Task: estimate the r²SCAN result for MgIr8Al7 (space group No. 123).
Answer: formation energy from the elements -1.01 eV/atom

Task: estimate the r2SCAN+rVV10 result for the (001) surface of Pb7Bi4Se13 (space group C2/m).
Answer: surface energy per unit area 0.31 J/m²

Task: estimate the r²SCAN result for the (10-12) surface of V3CoBe3B2 (space group No. 189) (NM calculation).
Answer: surface energy per unit area 3.50 J/m²

Measurements on ThN (Fm-3m) find a bulk modulus of 175 GPa (298 K).
Q: What does r²SCAN give for NaCl-type ThN?
A: The K0 is 186 GPa.